DFT results

Calculations on HgCd3Se4 in P-43m with r²SCAN+rVV10 yield a magnetic moment of 0.00 Bohr magnetons per atom.